Computed values

PBEsol predicts that an InHf₅(110) slab (#123) (8.8 Å film) has a work function of 4.0 eV.
mTASK predicts that a neutral Rh-on-In antisite defect (Rh_In) in InRhLa (#157) (27-atom cell) has a density of states within about 0.4 eV of the Fermi level of 0.618 states/eV per atom.
PBEsol gives a FeRuLaSi₂(100) slab (#119) (6.2 Å film) a density of states within about 0.2 eV of the Fermi level of 0.750 states/eV per atom, a spin polarisation near the Fermi level of -17.52 % and a largest spin moment on one atom of 2.057 μB.
DD-RSH-CAM predicts that a neutral O vacancy (V_O) (next to 2 Ca and 3 In) in In₂CaO₄ (#63) (28-atom cell) has a calculated gap between filled and empty levels of 2.267 eV.
LDA predicts that the (110) surface of TaRh2Al (P4/mmm) (4.1 Å film) (remark: doubtful: it includes the strain energy of another functional's geometry) has a surface energy of 2.8 J/m².
PBEsol predicts that GaY₄TeSe₂ (#10) has a density of states within about 0.4 eV of the Fermi level of 0.395 states/eV per atom.
HSE06 gives a neutral In vacancy (site 1 of 5) in In5AlAs2Sb4 (P1) (36-atom cell) a calculated widest gap near the Fermi level of 0.433 eV and a calculated gap between filled and empty levels of 0.000 eV.
HSE12s gives a GaNbZr(100) slab (#139) (5.7 Å film) a work function of 3.6 eV.
BEEF-vdW predicts that a Ta₄GeSi(101) slab (#124) (5.9 Å film) has a density of states within about 0.2 eV of the Fermi level of 0.930 states/eV per atom.
PET-MAD-S 1.6 (machine-learned potential) gives GaP (#166) a formation energy of -0.4 eV per atom. Experiment gives GaP (sphalerite, F-43m) a formation enthalpy of -24.8 kcal/mol (298 K, from cell with red phosphorus, emf).
r²SCAN predicts that Mn substituting for Si in thortveitite (Sc2Si2O7) (C2/m) (1 in 6) has a lattice constant a of 6.446 Å, a lattice constant b of 8.556 Å, a lattice constant c of 4.790 Å, a mean distance from the doped site to its 4 nearest neighbours of 1.777 Å and a change in volume per atom of 1.501 %.
r²SCAN predicts that Ag-site Zn (Zn_Ag) (next to 5 Ag and 7 Pt) in Ag₅Pt₇ (#10) (1 in 10) has a lattice constant a of 6.293 Å, a lattice constant b of 3.970 Å, a lattice constant c of 7.996 Å, a mean distance from the doped site to its 12 nearest neighbours of 2.796 Å and a change in volume per atom of -0.842 %.
r²SCAN+rVV10 gives MoOCl₄ (#79) a density of 3.080 g/cm³, a mean distance to the nearest neighbour of 2.094 Å and a mean distance from Cl to its nearest neighbour of 2.293 Å.
optB88-vdW gives a neutral As vacancy (V_As) (site 3 of 5) in Ga₄InAs₅ (#8) (30-atom cell, from the pure elements) (remark: doubtful: it includes the strain energy of another functional's geometry) a formation energy of 2.5 eV.
HLE17 gives a sheet of MgAl2Se4 (R-3m) (2 layers) an electron effective mass of 0.21 electron masses.
HSE06 predicts that a CoCr₂(101) slab (#139) (9.4 Å film) has a density of states within about 0.2 eV of the Fermi level of 0.576 states/eV per atom.